DFT results

compound	symmetry	method	net magnetization [μ_B/atom]
monoclinic HfB<sub>2</sub>O<sub>5</sub>	P2<sub>1</sub>/c	PBE0	0.0